First-principles data

Compound  Space group  System  Theory  Formation energy E_f [eV]
P3S4Sc8  C2/m, no. 12  V(Sc)[0] (next to 3 P and 3 S), 30-atom host supercell, chemical potentials taken from the elemental phases  PBEsol  3.45
Ba5Bi2O2  P4/mmm, no. 123  V(Ba)[0] (13-fold site), 36-atom host supercell, chemical potentials taken from the elemental phases  MACE-MPA-0+D3(BJ) (machine-learned potential)  2.18